aqueous-phase oxidation of Si(OH)3-SiH3 (a model cluster for silicon) by HO2⁻ at the Si-Si bond, 1 M etchant, +3 explicit H2O, multi-step oxidation
functional: B3LYP-D4/C-PCM
remark: this method missed its lab check
ΔG at 25 °C from the lower to the upper of the two points defining the ωB97M-V barrier: 38.8 kJ/mol

aqueous cleavage of the Al-N bond of [Al(OH)3-NH2]⁻ (a cluster model of AlN in an alkali) by acid hydrolysis with H3O⁺, hydrolytic pathway, 1 M etchant, 3 added explicit waters
functional: B3LYP-D4/C-PCM
remark: this method missed its lab check; the metal has fewer neighbors than in many solids, so may react far more easily than its film; the metal may hold too few waters; ωB97M-V's barriers on metals are below measured ones
ΔG at 25 °C from the lower to the upper of the two points defining the ωB97M-V barrier: 25.3 kJ/mol

Si-Ge bond breaking by OH⁻(aq) in SiGe modeled as a Si(GeH3)2(OH)-GeH3 cluster, explicit solvation by 3 further H2O, 1 mol dm⁻³ etchant, by an associative mechanism
functional: B3LYP-D4/C-PCM
remark: this method missed its lab check; ωB97M-V's barriers for Ge and SiGe are far above those from measured etch rates
ΔG at 25 °C from the lower to the upper of the two points defining the ωB97M-V barrier: 70.8 kJ/mol

Si–Si bond cleavage by aqueous F⁻ at the (100)-like SiF2-Si edge site of the H-terminated Si10 cage cluster, explicit solvation by 3 further H2O, 1 mol dm⁻³ etchant, by an associative mechanism
functional: B3LYP-D4/C-PCM
remark: this method missed its lab check
ΔG at 25 °C from the lower to the upper of the two points defining the ωB97M-V barrier: 65.1 kJ/mol

aqueous-phase rupture of the Si–O linkage in Si(OH)2F-OSi(OH)3, a cluster mimicking SiO2, by HF2⁻ in the presence of NH4⁺, with 3 extra water molecules treated explicitly, 1 mol L⁻¹ preassembled etchant, via an associative pathway
functional: B3LYP-D4/C-PCM
remark: this method missed its lab check
ΔG at 25 °C from the lower to the upper of the two points defining the ωB97M-V barrier: 42.3 kJ/mol

the aqueous cleavage of the Zn-O bond of Zn(OH)(H2O)2-OIn(OH)2(H2O) (a cluster model of an oxide of In, Ga, Zn or Sn, such as IGZO or ITO) by H2O2 (keeping its O-O bond), 3 further explicit waters, etchant at 1 mol/L, a path on which the metal first binds the new group
functional: B3LYP-D4/C-PCM
remark: this method missed its lab check; the metal has fewer neighbors than in many solids, so may react far more easily than its film; the metal may hold too few waters; ωB97M-V's barriers on metals are below measured ones; forms with a further bridge, which can be much lower, were left out
ΔG at 25 °C from the lower to the upper of the two points defining the ωB97M-V barrier: 34.4 kJ/mol

aqueous H2O2 oxidation of the Si-C bond in a Si(OSiH3)3-CH3 cluster representing low-k SiCOH, 1 M etchant, +3 explicit H2O, multi-step oxidation
functional: B3LYP-D4/C-PCM
remark: this method missed its lab check
ΔG at 25 °C from the lower to the upper of the two points defining the ωB97M-V barrier: 166.3 kJ/mol

Si–N bond rupture upon H3PO4 attack on the silicon nitride model compound Si(NHSiH3)(OH)2-NHSiH3 in aqueous media, explicit solvation by 3 further H2O, 1 mol dm⁻³ etchant, by an associative mechanism
functional: B3LYP-D4/C-PCM
remark: this method missed its lab check; ωB97M-V's Si-N barriers are far below those from measured etch rates
ΔG at 25 °C from the lower to the upper of the two points defining the ωB97M-V barrier: 37.5 kJ/mol